According to GGA-PBEsol, Rb2PdH6 (Fm-3m) (-1% biaxial strain in the (001) plane) has an E_strained − E_unstrained of 0.285 meV per atom and a mean in-plane normal stress in the tension-positive convention of -0.268 GPa.
At the r²SCAN level, HfRh₄In₂Si (hafnium rhodium indium silicide) (P4/mmm, tetragonal) ((001) biaxial strain, ε = -2%) (remark: doubtful) shows an E_strained − E_unstrained of 8.242 meV per atom.
According to MACE-MPA-0 (machine-learned potential), Ca4ZnO5 (I4) (+1.5% biaxial strain in the (001) plane, other dimensions held) has an E_strained − E_unstrained of 4.730 meV per atom and a mean in-plane normal stress in the tension-positive convention of 3.598 GPa.
At the GGA-PBEsol level, A15 V₃Ir (sheared by +3% between the [110] and [001] axes) shows an E_strained − E_unstrained of 4.119 meV per atom and a shearing stress (τ) of 3.312 GPa.
According to MS-PBEl, Cs₂LiYI₆ (cesium lithium yttrium iodide) (Fm3̄m, cubic) (-1% strain applied along the [110] axis) has an E_strained − E_unstrained of 0.214 meV per atom and a stress along the uniaxial loading direction (positive for tension) of -0.147 GPa.
At the GGA-PBEsol level, intermetallic MgTiFe₄ (F4̄3m, cubic) (-0.5% strain applied along the [111] axis) (remark: doubtful) shows an E_strained − E_unstrained of 0.299 meV per atom and a stress along the uniaxial loading direction (positive for tension) of -1.301 GPa.
At the MACE-MPA-0 (machine-learned potential) level, TaNb₂Si₂ (tantalum niobium silicide) (P4/mbm, tetragonal) ((110) biaxial strain, ε = +0.8%) shows an E_strained − E_unstrained of 2.463 meV per atom and a mean in-plane normal stress in the tension-positive convention of 3.101 GPa.
At the PET-OMat-S (machine-learned potential) level, SrMg5P4 (P-3m1) (+0.75% shear strain between [11-20] and [0001]) shows an E_strained − E_unstrained of 0.125 meV per atom and a shearing stress (τ) of 0.251 GPa.
According to r²SCAN, Pb₃Sn₃S₄Se₂ (P3m1, trigonal) (uniaxial strain ∥ [112̄0]: -3%, transverse dimensions constant) has an E_strained − E_unstrained of 6.543 meV per atom and a stress along the uniaxial loading direction (positive for tension) of -2.777 GPa.
At the MACE-MPA-0 (machine-learned potential) level, ordered Hf₀.₅Ti₀.₅MoN (Pm, monoclinic) (sheared by +2.25% between the [001] and [010] axes) shows an E_strained − E_unstrained of 1.763 meV per atom and a shearing stress (τ) of 1.970 GPa.
According to DFT-LDA, L10 CoPt (P4/mmm) (-2.25% biaxial strain in the (001) plane, other dimensions held) (remark: doubtful) has an E_strained − E_unstrained of 28.78 meV per atom.
At the rev-vdW-DF2 level, Ga₄AlInN₆ (gallium aluminum indium nitride) (Cmmm, orthorhombic) (-1.6% strain applied along the [001] axis) shows an E_strained − E_unstrained of 1.882 meV per atom and a stress along the uniaxial loading direction (positive for tension) of -3.775 GPa.